Calculated properties

At the Boltzmann equation in r2SCAN level, Ag₆MnTaSe₈ (space group F-43m, cubic) (remark: without scattering by spins) shows a lattice thermal conductivity anisotropy ratio κ_max/κ_min at 300 K (BTE, r2SCAN) of 1.00, a minimum principal component of κph(300 K) from the BTE at the r²SCAN level of 0.95 W/(m·K) and an average lattice thermal conductivity at 300 K (r2SCAN) of 0.946 W/(m·K).
At the Boltzmann equation in r2SCAN+rVV10 level, AgHg₂InTe₄ (space group I-42m, tetragonal) (remark: without scattering by electrons) shows a lattice thermal conductivity anisotropy ratio κ_max/κ_min at 300 K (BTE, r2SCAN) of 1.22, a minimum principal component of κph(300 K) from the BTE at the r²SCAN level of 0.56 W/(m·K) and an average κL at 300 K (BTE, r2SCAN) of 0.64 W/(m·K).
At the Boltzmann equation in r2SCAN+rVV10 level, Si8Te7S (space group R3m) (remark: without scattering by electrons) shows a lattice thermal conductivity anisotropy ratio κ_max/κ_min at 300 K (BTE, r2SCAN) of 1.26, a minimum principal component of κph(300 K) from the BTE at the r²SCAN level of 2.48 W/(m·K) and an average κ_lat (r2SCAN+vdW, 300 K) of 2.9 W/(m·K).
At the Boltzmann equation in r2SCAN level, Ba₃Ta₂O₇ (space group I4/mmm, tetragonal) (remark: without scattering by electrons; metallic, and in good metals electrons carry most of the heat; the lattice part leaves out scattering by electrons, so may be too high) shows a lattice thermal conductivity anisotropy ratio κ_max/κ_min at 300 K (BTE, r2SCAN) of 2.45, a minimum principal component of κph(300 K) from the BTE at the r²SCAN level of 3.82 W/(m·K) and an average lattice thermal conductivity at 300 K (r2SCAN) of 7.5 W/(m·K).
According to Boltzmann equation in r2SCAN+rVV10, In₂GeTe (space group I-42d, tetragonal) has a lattice thermal conductivity anisotropy ratio κ_max/κ_min at 300 K (BTE, r2SCAN) of 1.15, a minimum principal component of κph(300 K) from the BTE at the r²SCAN level of 4.90 W/(m·K), a mean relative phonon linewidth at 300 K (dispersion-corrected r2SCAN) of 1.0 % and an average κL at 300 K (BTE, r2SCAN) of 5.39 W/(m·K).
According to Boltzmann equation in r2SCAN, corundum (aluminum(III) oxide) has a lattice thermal conductivity anisotropy ratio κ_max/κ_min at 300 K (BTE, r2SCAN) of 1.10, a minimum principal component of κph(300 K) from the BTE at the r²SCAN level of 34.67 W/(m·K), a mode-averaged phonon linewidth normalized by frequency at 300 K with the r2SCAN meta-GGA of 0.7 % and an average κL at 300 K (BTE, r2SCAN) of 35.85 W/(m·K). Measurements on Al2O3 (R-3c) find a thermal conductivity of 30 W/(m K) (sapphire (α), 300 K).
At the Boltzmann equation in r2SCAN+rVV10 level, chalcopyrite MgSnAs2 (space group I-42d) shows a lattice thermal conductivity anisotropy ratio κ_max/κ_min at 300 K (BTE, r2SCAN) of 1.04, a minimum principal component of κph(300 K) from the BTE at the r²SCAN level of 12.90 W/(m·K), a mean relative phonon linewidth at 300 K (dispersion-corrected r2SCAN) of 0.8 % and an average κL at 300 K (BTE, r2SCAN) of 13.07 W/(m·K).
At the Boltzmann equation in r2SCAN level, GdBiO₃ (space group R-3, rhombohedral) (remark: without scattering by spins) shows a lattice thermal conductivity anisotropy ratio κ_max/κ_min at 300 K (BTE, r2SCAN) of 1.19, a lowest directional κL at 300 K (r2SCAN) of 2.85 W/(m·K) and an average κL at 300 K (BTE, r2SCAN) of 3.20 W/(m·K).